DFT results

Crystal & Space group & System & Functional & Remark & E$_{surf}$ [J m-2] \\
\hline
YTi$_6$Sn$_4$ (10$\bar{1}$1) & R$\bar{3}$m, no. 166 & d$_{slab}$ = 4.8 Å & HSE06 & doubtful: it includes the strain energy of another functional's geometry & 1.55 \\
Sc6Zn5Sn & Cmmm & (010) surface, 21.3 Å film & PBEsol & - & 1.52 \\
La$_2$Pt$_3$PdSn$_2$ (11$\bar{2}$0) & P3m1, no. 156 & d$_{slab}$ = 4.6 Å & r²SCAN & - & 0.99 \\
InGa$_4$P$_2$Sb$_3$ (11$\bar{2}$0) & R3m, no. 160 & d$_{slab}$ = 4.2 Å & LDA & doubtful: it includes the strain energy of another functional's geometry & 0.54 \\
Au$_2$Cu (001) & I4/mmm, no. 139 & d$_{slab}$ = 16.5 Å & MACE-MPA-0 (machine-learned potential) & - & 0.65 \\
Zn5SSe3Te & R3m & (11-20) surface, 8.0 Å film & PBEsol+D3(BJ) & doubtful: it includes the strain energy of another functional's geometry & 0.65 \\
Po & Pm-3m & (110) surface, 11.7 Å film & HSE12s & doubtful: it includes the strain energy of another functional's geometry & 0.31 \\
InCrO3 & Pnma & (001) surface, 5.2 Å film & MACE-MPA-0 (machine-learned potential) & not the ground state & 1.39 \\